Simulation summary

We ran DFT-HSE06 on Nb2MnPt9 (space group P4/mmm) and found that its calculated band-gap energy is 0.0 eV. We ran MACE-MPA-0 (machine-learned potential) on Zr3Co2Cu (space group P4/mmm) and found that its volume per atom is 17 Å^3/atom. When TaIrNi2 (space group P4/mmm) is calculated with DFT-r2SCAN, the near-Fermi-level density of states (DOS, window half-width ≈ 0.2 eV) is 0.323 states/eV per atom, the average band velocity magnitude at EF is 2.820 10⁵ m/s, the G_VRH is 130.2 GPa, the Young's modulus (Voigt–Reuss–Hill average) is 337.1 GPa, the elastic stiffness coefficient c11 is 416.4 GPa and the elastic stiffness coefficient c12 is 239.9 GPa. We ran DFT-HSE06 on VNi7 (space group P-6m2) (remark: doubtful: a missing or small moment may come from starting with too little spin, or none) and found that its elastic stiffness coefficient c44 is 53.84 GPa. When AgAlGeO4 (space group I-4) ((001) plane strained biaxially by +2.4%, remaining dimensions unchanged) is calculated with DFT-PBEsol, the directional harmonic mean hole mass ⟨1/mh*⟩⁻¹ is 3.515 m_0, the strain-induced change in total energy is 7.271 meV atom⁻¹ and the avg. in-plane stress (+ = tension) is 3.536 GPa. When CuPdSn6 (space group R-3) is calculated with DFT-r2SCAN, the E_form is 0.0 eV atom⁻¹. When B20 PtAl (+1% [110] uniaxial strain) is calculated with r²SCAN+SOC, the volume per atom is 15 Å^3/atom. We ran DFT (LDA) on W2Re2S5Te3 (space group P3m1) and found that its near-Fermi-level density of states (DOS, window half-width ≈ 0.4 eV) is 0.353 states/eV per atom. We ran PET-OMat-S (machine-learned potential) on Fe7InN2 (space group Fm-3m) and found that its bulk elastic modulus is 178 GPa. When C10H14O4Pt (space group P-1) (P = 1.5 GPa) is calculated with MVS, the calculated smallest direct gap is 2.809 eV. We ran DFT-PBEsol on trigonal Te and found that its lowest zone-centre optic mode frequency (negative when imaginary) is 81.00 cm⁻¹. We ran GW (G0W0 from HSE06) on PbCaSn2O6 (space group P4/mmm) and found that its calculated smallest direct gap is 3.907 eV.